Computed values

Cu(111) (clean) vs. a-SiO2 (4.1 OH nm⁻²), initial uptake of (cyclopentadienyl)tris(dimethylamido)hafnium after the inhibitor bis(dimethylamino)dimethylsilane (100 Pa; a layer with a one-molecule gap in each cell wherever it stays), precursor pressure of 10 Pa by transition-state theory on rev-vdW-DF2//r²SCAN+rVV10 (no better than guessing on published processes) (remark: this method missed its lab check on sticking probabilities; first steps on ideal surfaces, not a film's selectivity; one patch of a glass that a learned potential made; the slab has a lower form; this approach missed its lab check on selectivity; uptake on Cu(111) may be too high; uptake on SiO2 may be too high) -> decadic logarithm of the uptake rate ratio r(Cu(111))/r(SiO2) at 150 °C -0.8, decadic logarithm of the uptake rate ratio r(Cu(111))/r(SiO2) at 250 °C -0.6
4H-SiC (space group P63mc), Mg on Si's site, 4H polytype, charge 0, spin 1, on the quasi-cubic site of Si, about Cs symmetry, nucleus: C with 4 Si at 1.88 to 1.90 Å, 5.47 Å from the atom with the most spin, mean of 2 alike by HSE06 -> isotropic HFCC for ¹³C 4.39 MHz, ¹³C anisotropic hyperfine parameter b (A∥ = a + 2b) 4.53 MHz, integrated spin magnetization in the atom's Voronoi volume 0.079 electrons, l = 0 projected spin population in the atom's PAW sphere 0.003 electrons, site-projected net spin of p character (PAW sphere) 0.050 electrons
wurtzite AlN alloyed with Sc at 25% of the cation sites, (0001) growth plane, -1% biaxial strain, disorder represented by a single quasi-random Al36Sc12N48 supercell by r²SCAN+rVV10 (remark: not checked against measurements) -> lattice constant a 3.188 Å, lattice constant c 5.047 Å
hydroxylated wurtzite ZnO(0001), with 5.6 bridging OH per nm², after replacing 0.9 OH per nm² by Cl, reaction OH(surface) + 1/2 Cl2(g) → Cl(surface) + 1/2 O2(g) + 1/2 H2(g), 1.08 nm² cell by r²SCAN+rVV10 (remark: not checked against measurements; a rebuilt layer, which a real surface needn't reach; the polar slab has an unscreened field) -> mean energy of reaction for building up this coverage from zero 0.33 eV
solid Ca(diglyme)(C2H12B2N)2 (C2H12B2N has SMILES [BH3-][N+]([BH3-])(C)C), molecular solid crystallizing in Pnma with 4 formula units in the primitive cell by rev-vdW-DF2 -> dens. 1.040 g/cm³, shortest cell axis length 10.132 Å, median(a, b, c) 11.136 Å, longest lattice parameter 17.982 Å
zinc-blende aluminum monophosphide, silicon dopant on an aluminum site (SiAl), +1 charge state, excluding phonon scattering by free carriers by r²SCAN + T-matrix and Boltzmann transport (remark: this method missed its lab check on dopants that give free carriers; the defect's scattering is probably a little low) -> lattice thermal conductivity (LTC) with 1 × 10^17 defects/cm^3 at T = 300 K 106 W m-1 K-1, lattice thermal conductivity at 300 K for a defect concentration of 1 × 10¹⁸ cm⁻³ 106 W m-1 K-1, lattice thermal conductivity at 300 K for a defect concentration of 1 × 10¹⁹ cm⁻³ 103 W m-1 K-1, lattice thermal conductivity at 300 K for a defect concentration of 1 × 10²⁰ cm⁻³ 89.3 W m-1 K-1, phononic thermal conductivity at 300 K with 1 × 10²¹ defects per cubic centimetre 54.3 W m-1 K-1
Ru_5 on single-layer MoS2, energetically best arrangement flat on the substrate by r²SCAN+rVV10 -> minimum Ru-Ru interatomic distance in the cluster 2.82 Å, d_min(S_surf) 2.15 Å, Σq_Bader over the cluster atoms 1.28 e, net spin magnetization of the cluster by Hirshfeld partitioning 3.4 μ_B, cluster adhesion energy referenced to the unrelaxed gas-phase cluster in its supported shape (positive means bound) 8.94 eV
the aqueous cleavage of the Si-C bond of SiF3-CH3 (a cluster model of a low-k organosilicate) by F⁻, 4 further explicit waters, etchant at 1 mol/L, an alternative to the lowest path found, associative path by r²SCAN-D4/SMD//B3LYP-D4 (remark: this method missed its lab check; a structure keeps a stray imaginary mode) -> Gibbs energy of activation at 25 °C taken as the largest increase from the reactants or any preceding minimum 123.5 kJ mol⁻¹
Cu(110) (clean surface), reaction SiMe3(NMe2) → SiMe3* + NMe2* (SiMe3(NMe2) = (dimethylamino)trimethylsilane), at a gas pressure of 10 Pa, in a 1.08 nm² simulation cell by transition-state theory on r²SCAN+rVV10 (remark: this method missed its lab check on sticking probabilities; a lower path may exist; the product can fall back, so it assumes a further step that takes 1 s; with estimated vibrations) -> log10 of the site-normalized net reaction rate in s⁻¹ at 150 °C, with competing channels neglected -4.8, log10 of the site-normalized net reaction rate in s⁻¹ at 250 °C, with competing channels neglected -4.2, log10 of the site-normalized net reaction rate in s⁻¹ at 350 °C, with competing channels neglected -5.9, log10 of the site-normalized net reaction rate in s⁻¹ at 450 °C, with competing channels neglected -7.2
Si–N bond-breaking reaction between HF2⁻ and Si(OH)2-NH in the Si3N4 model ring Si(OH)2NH(SiH2NH)2 under aqueous conditions, with 3 extra explicit water molecules and 1 M etchant, via an associative route by ωB97M-V/C-PCM//B3LYP-D4 (remark: this method missed its lab check) -> complexation free energy at 25 °C (reactant complex minus separated reactants) 12.9 kJ mol⁻¹, ΔG_TS1 relative to the sum of the isolated reactants (Si–F bond making, T = 25 °C) 67.0 kJ mol⁻¹, G(adduct intermediate) − G(separated reactants) at 25 °C 15.9 kJ mol⁻¹, relative free energy of TS2 at 25 °C (Si-N cleavage, separated reactants taken as zero) 12.5 kJ mol⁻¹, relative Gibbs energy of the post-reaction complex (25 °C, separated reactants as zero) -36.1 kJ mol⁻¹
rutile (110) TiO2/ZrO2 SL, periodic 2/2 stack of cation planes, vanishing stress tensor, sp. gr. P-1 by r²SCAN+rVV10 (remark: not checked against measurements) -> average bond length d_av of Ti 1.939 Å, smallest nearest-neighbor distance around Ti 1.798 Å, effective co-ordination number of titanium 4.9, greatest distance of any Ti atom from its ideal site 0.27 Å, average bond length d_av of Zr 2.076 Å, smallest nearest-neighbor distance around Zr 2.055 Å
an isolated pair of neutral Be and Au atoms, lowest electronic state found by scalar-relativistic r²SCAN -> highest occupied orbital eigenvalue ε_H at 1.6 Å -4.55 eV, highest occupied orbital eigenvalue ε_H at 1.8 Å -4.76 eV
amorphous SiO2 with 4.1×10¹⁴ OH/cm², reaction Ru(acac)2(CO)2 → Ru(acac)2(CO)* + CO (Ru(acac)2(CO)2 = bis(acetylacetonato)dicarbonylruthenium) at a full inhibitor layer of acetic acid (bound by AcOH + OH* → C2H3O2* + H2O; 3.4 per nm²), 1.45 nm² surface unit cell by r²SCAN+rVV10 (remark: an unconfirmed saddle; one patch of a glass that a learned potential made; the slab has a lower form) -> d(Ru–O) of the reacting pair at the TS 3.03 Å, d(Ru–C) of the reacting pair at the TS 2.98 Å
amorphous In-Ga-Zn oxide (In:Ga:Zn = 5:1:3), In atom (with a share of the trapped electrons; neighbours O at 2.07, 2.22, 2.23, 2.36 and 2.42 Å; nearest metal In at 3.01 Å; 2.06 Å from the defect) at an O vacancy (charge 0; the missing O was bonded to 4 In; nearest metals In at 1.7 Å, In at 1.9 Å, In at 2.1 Å, In at 2.6 Å and Zn at 3.2 Å) by LAK ΔSCF on r²SCAN geometries (remark: not checked against measurements; a learned potential made the glass; it may ionize in a larger cell) -> In 3d core-level binding energy shift relative to the In average in the defect-free film -0.28 eV
dissociation of gaseous SiCl3Br⁺ into SiCl2Br and Cl⁺ by ωB97M-V//ωB97X-D3(BJ) (remark: not checked against measurements) -> dissociation energy (T = 0 K) 6.88 eV
gaseous Mo(PMe3)2⁺, sextet, cation of: bis(trimethylphosphine)molybdenum by PBE0-D3(BJ)//ωB97X-D3(BJ) -> ΔE_el(sextet → quartet) 0.71 eV
gas-phase dissociative ionization e⁻ + ZrCpF2 → ZrCpF⁺ + F + 2 e⁻ by PBE0-D3(BJ)//ωB97X-D3(BJ) (remark: not checked against measurements) -> reaction threshold energy from thermochemistry at 0 K 12.59 eV
an O vacancy near the interface of amorphous Al2O3 on amorphous InGaZnO4, 5.1 Å into the amorphous Al2O3 from interface 1, total charge +2, reaction: H in the O vacancy + H on a nearby anion → the vacancy + H2 by r²SCAN + transition-state theory with a kT/h prefactor (remark: one path at one site in one model; not checked against measurements) -> lg(k_f/s⁻¹), ZPE-corrected, at 125 °C -7.2, lg(k_f/s⁻¹), ZPE-corrected, at 400 °C 1.3, log10 of the ZPE-corrected reverse rate constant in s⁻¹ at 125 °C 7.6, log10 of the ZPE-corrected reverse rate constant in s⁻¹ at 400 °C 10.0
Y in place of Hf at the 180° domain wall on (100) in polar orthorhombic (Pca21) Hf0.5Zr0.5O2, with the tetragonal pattern reversed and the polar layers in register, cations ordered in planes that alternate along c, charge -1, defect at (0, 0, 0) of the non-polar parent's cell, one defect per 51 Å² of wall by r²SCAN on r²SCAN+rVV10 geometries (remark: not checked against measurements; uncorrected for its images' field, which can attract the wall) -> energy of attraction between the defect and the domain wall (negative if they repel) 0.111 eV, magnitude of ΔE between the domains on either side of the wall 0.004 eV
H-passivated Si0.5Ge0.5(100)-2×1 surface with one H atom per dimer atom, band of the rock of CH3 bonded to N (the 2nd highest in wavenumber of 3 such; 3 modes per cell) at the reacting site after the step Si-H* + Hf(NMe2)4 → Si-Hf(NMe2)3* + HNMe2, 1.2 nm² supercell by PBEsol (remark: not checked against measurements; one random arrangement of the alloy; the product may have lower forms; rough, from few k-points) -> sum of the two in-plane components of the infrared intensity per cell 3.1 km/mol
diamond (carbon), palladium interstitial (Pd_i), μ_i = μ_i(pure element) for every species by rev-vdW-DF2 with HSE06 band edges (remark: a lower state may be missing; not converged with the cell's size; not checked against measurements) -> energy of defect formation with the Fermi level at the gap centre 21.21 eV, equilibrium charge state for a mid-gap Fermi level 0.00 e
a shorted capacitor of polar (Pca21) Hf0.5Zr0.5O2 (001) between W(110) electrodes, 8 cation planes thick, ordered alloy, bcc W strained to fit the film, abrupt single-domain model, polarization counted from cubic fluorite, with Y in place of all the outermost cations and 1/2 O removed for each outermost cation at its top interface, polarized away from the top interface by r²SCAN+rVV10 (remark: the same calculation in HSE06 missed its lab check) -> electron Schottky barrier height with polarization pointing away from the interface 2.62 eV, n-type SBH (polarization into the interface) 1.95 eV, hole injection barrier at the electrode from which the polarization points away 2.00 eV, hole injection barrier at the electrode to which the polarization points 2.66 eV
unsupported (100) nanosheet comprising 5 cationic layers of antipolar Pbca-ZrO2, Miller indices referred to a 10.1 × 5.3 × 5.1 Å cell, clean surface by r²SCAN+rVV10 (remark: not checked against measurements; it may have no barrier to the lower form; only metastable) -> ⟨M–O⟩ bond length of 2-coordinated O at the higher-vacuum-level termination 1.99 Å, average net Bader charge of O with 2 cation neighbors at the face with the higher E_vac -1.23 e, ⟨M–O⟩ bond length of 4-coordinated O at the higher-vacuum-level termination 2.23 Å, average net Bader charge of O with 4 cation neighbors at the face with the higher E_vac -1.37 e
Si(100)-(2×1), with one H on each dimer atom, etch step (*O)2(*SiH)SiH + H(g) → (*O)(*SiH)SiH• + *OH (H• breaking the Si-O back bond, from the O side; O inserted in two of its back bonds), 1.18 nm² cell by r²SCAN+rVV10 (remark: not checked against measurements) -> energy change on forming the product from the separated reactants -0.12 eV